| Crystal | Space group | Case | Theory | Remark | Quadrupole coupling eQVzz/h of ⁶⁹Ga [MHz] |
|---|---|---|---|---|---|
| wurtzite GaN | P63mc | As on N's site next to Mn on Ga's site, charge +1, spin 3/2, about Cs symmetry, nucleus: Ga with 4 N at 1.93 to 1.95 Å, 3.29 Å from the atom with the most spin, mean of 2 alike | PBEsol on HSE06 geometries | the sign means little, as η is near 1 | 6.24 |